DFT results

Within r²SCAN+rVV10, a tetragonal Sn(100)/tetragonal Zr₅Te₄(110) stack is found to have an ideal work of separation of 0.969 J m⁻², a shortest film–substrate distance of 3.07 Å and a work function of Sn minus that of Zr₅Te₄ of 0.420 eV. monolayer ZrS2 on Pb(111) was studied in r²SCAN+rVV10, where its ideal work of separation (unrelaxed) equals 0.528 J m⁻², its interface distance d equals 3.02 Å, its WF of the contact equals 3.90 eV and its VL shift on addition of the two-dimensional layer equals 1.36 eV. Pnma GdGaO3(100) on I-42d CuGaS2(110) was studied in r²SCAN+rVV10 with HSE06 band edges (remark: 4f levels left out), where its ΔE_v (GdGaO₃ relative to CuGaS₂) equals -3.01 eV and its ΔE_c (GdGaO₃ relative to CuGaS₂) equals 0.634 eV. Within r²SCAN+rVV10, Pm-3m Ni3Si(110) on Pm-3m KZnF3(110) is found to have a shortest film–substrate distance of 1.89 Å and an interfacial dipole shift of -0.479 eV. the interface of GaAs with InGaAs (37.5% In), pseudomorphic on In₀.₁₂₅Al₀.₈₇₅As(001) was studied in HSE06 + SOC, where its ΔE_c (In₀.₃₇₅Ga₀.₆₂₅As relative to GaAs) equals -0.294 eV, its ΔE_v (GaAs relative to In₀.₃₇₅Ga₀.₆₂₅As) equals -0.0560 eV, its computed band gap of GaAs equals 1.14 eV and its computed band gap of In₀.₃₇₅Ga₀.₆₂₅As equals 0.788 eV. Mn3Si on Ge(110) was studied in r²SCAN with HSE06 band edges, where its φ_Bn equals 0.431 eV and its φ_Bp equals 0.222 eV. a monoclinic Bi₂In₄S₉(001)/cubic Si(100) stack, coincidence cell 4 was studied in r²SCAN+rVV10, where its shortest film–substrate distance equals 2.14 Å. SrInGe (space group P4/nmm) was studied in DFT (r2SCAN), where its V/N equals 28.5 Å3/atom. Within r²SCAN+rVV10, Fm-3m Pt(110) on Fd-3m ZrW2(110), fit 3 is found to have an ideal work of separation of 7.07 J m⁻², a shortest film–substrate distance of 2.61 Å and a work function of Pt minus that of ZrW₂ of 1.83 eV. Within r²SCAN with HSE06 band edges, the interface between Pd₂Si and ZnSe(110) (remark: this method failed a lab check: a barrier's change between two contacts on one III–V crystal; this method failed a lab check: a barrier's change between two nitrides or other such compounds on Si or Ge) is found to have a φ_Bn of 1.04 eV and a φ_Bp of 1.25 eV. Within DFT (r2SCAN), the Al₀.₇B₀.₃O₁.₅–GaN interface (remark: a learned potential made the glass) is found to have a dielectric film density of 2.51 g cm⁻³ and an ion-clamped dielectric constant of the insulator of 2.42. Within r²SCAN+rVV10 with HSE06 band edges, P21/c NdPO4(010) on Fm-3m CaF2(110), fit 2 (remark: 4f levels left out) is found to have a ΔE_v (NdPO₄ relative to CaF₂) of 1.66 eV and a ΔE_c (NdPO₄ relative to CaF₂) of -0.314 eV. high-temperature BaSiO₃(001) covered by orthorhombic IrGe(011) was studied in r²SCAN+rVV10 with HSE06 band edges (remark: this method failed a lab check: a barrier's change between two metals on one substrate), where its φ_Bn equals 2.45 eV and its φ_Bp equals 4.01 eV. Within DFT (r2SCAN), a Nb gate on ZrO₂ (remark: a learned potential made the glass) is found to have a separated-electrode WF of 3.86 eV and a work of separation W_sep without relaxation of 3.21 J m⁻². Within r²SCAN+rVV10 with HSE06 band edges, tetragonal LaOCl(001) covered by face-centered cubic Au(100) (remark: this method failed a lab check: a barrier's change between two metals on one substrate) is found to have a φ_Bn of 2.14 eV and a φ_Bp of 3.46 eV. tetragonal BaS₃(001) covered by cubic Sc₃InN(100) was studied in r²SCAN+rVV10 with HSE06 band edges (remark: this method failed a lab check: a barrier's change between two metals on one substrate), where its φ_Bn equals 1.61 eV and its φ_Bp equals 0.841 eV.